Simulation summary

## diamond cubic elemental silicon (space group Fd3̄m, no. 227), N_{Si}–C_{Si} pair, charge -1, C3v symmetry, local vibrational mode: the highest of 2, 2-fold degenerate
HSE06 at r²SCAN's lattice results
ω_harm (64-site cell, 1 k-point): 798 1/cm